DFT results

LiYbCd in P-6m2 / r2SCAN meta-GGA / density of states within about 0.2 eV of the Fermi level: 0.681 states/eV per atom
D019 Fe$_{3}$Ga, +3% biaxial strain in the (0001) plane / r2SCAN meta-GGA / density of states within about 0.2 eV of the Fermi level: 0.594 states/eV per atom / spin polarisation near the Fermi level: -24.21 % / largest spin moment on one atom: 2.581 μB [measured: unstrained Fe3Ga (Fm-3m): ordered moment = 1.5 μB (for Fe, 298 K, site A)]